Simulation summary

r2SCAN fit to orders, mean field gives CuFeO2 (copper(I) ferrite) [Pna2_1] (transition: Néel) a T_N^MF (total-energy mapping) of 1190 K.
r2SCAN+rVV10 gives Cs2LiRhCl6 (cesium lithium rhodium chloride) [Fm-3m] a net magnetic moment μ of 0.00 μB per atom.
r2SCAN+D4 predicts that LiCdBr3 (lithium cadmium bromide) [P3m1] has an average volume per atom of 28.0 A^3/atom.
DFT (PBE) gives Y7Rh3 intermetallic [P6_3mc] an elastic shear modulus of 21 GPa and a Young's modulus E of 57 GPa.
DFT (r2SCAN) predicts that LiMn2FeO4 (lithium manganese iron oxide) [I-4] has a maximum local moment m_max of 3.83 μ_B, a net magnetization of 0.62 T and a ferromagnetic stabilization energy relative to the lowest competing magnetic order of -363 meV per magnetic atom.
r2SCAN linear response gives Fe2CoSi (iron cobalt silicide) [P-43m] (transition: Curie) a MFA Curie temperature from linear-response Jij of 1726 K, a paramagnetic Curie temperature θp from linear-response theory of 1604 K, a magnon bandwidth from linear-response theory of 931 meV and a spin wave stiffness coefficient calculated by the linear-response method of 594 meV Å².
r2SCAN+rVV10 with independent particles and HSE06's gap, at 589 nm gives TlSbTe2 (thallium antimony ditelluride) [R-3m] (gap: HSE06, wavelength: 589, thickness: 500) a refractive index at 589 nm of 5.91 and a birefringence Δn at 589 nm of 0.098.
r2SCAN+rVV10 predicts that Pa2O3Cl4 [C2/m] has an average volume per atom of 23.0 A^3/atom.